Computed values

Task: estimate the r2SCAN+rVV10 result for Ta₈Co in I4/mmm, No. 139 (-3% isotropic strain within the (001) plane).
Answer: cell volume per atom 16.5 Å^3/atom

Task: estimate the DFT (PBEsol) result for Ti₈NiHg₃ in P4/mmm, No. 123.
Answer: lowest optical-branch frequency at the BZ center (negative for an imaginary mode) 36.48 cm⁻¹

Q: What does SevenNet-l3i5+D3(BJ) (machine-learned potential) give for ordered Rb₀.₅K₀.₅HI₂ in I422, No. 97 (ε_[100] = -1.5%, uniaxial)?
A: The strain-induced change in total energy is 0.316 meV atom⁻¹ and the σ_uniaxial (tensile > 0) is -0.196 GPa.

Task: estimate the HISS result for MnAl2TiO6 in R3 (remark: not the ground state).
Answer: harmonic average of the effective mass of holes over crystal directions 1.867 m0 and maximum local spin moment 4.345 μ_B